Computed values

r2SCAN predicts that La3Ga5HfO14 (P321) has a bulk modulus of 136 GPa.

r2SCAN predicts that cadmium metasilicate (CdSiO3) (C2/c) has a bulk modulus of 87 GPa.

r2SCAN predicts that the lutetium iridium indium boride Lu2Ir5InB2 (Cmmm) has a bulk modulus of 201 GPa.

r2SCAN predicts that NdOs2 (P63/mmc) has a bulk modulus of 203 GPa.

r2SCAN+rVV10 gives silicon(IV) sulfide (SiS2) (P-4m2) a bulk modulus of 35 GPa.

r2SCAN gives ScTa2CN2 (R-3m) a bulk modulus of 302 GPa.

r2SCAN gives SrCuSF (P4/nmm) a bulk modulus of 74 GPa.

When CuMoO4 (α, P-1) is measured, the bulk modulus is 67 GPa (powder, second-order Birch-Murnaghan fit, B0' fixed at 4, high-pressure XRD). r2SCAN+U gives α-cupric molybdate a bulk modulus of 72 GPa.

r2SCAN gives the barium titanium oxide Ba3TiO5 (Amm2) a bulk modulus of 90 GPa.

r2SCAN gives the Mn-Co-Sn compound Mn2CoSn (Imm2) a bulk modulus of 101 GPa.

Measurements on SiO2 (amorphous) find a bulk modulus of 36.5 GPa (isothermal). r2SCAN predicts that silicon(IV) oxide (SiO2) (Cc) has a bulk modulus of 24 GPa.

r2SCAN predicts that AlSb7O19 (C2) has a bulk modulus of 166 GPa.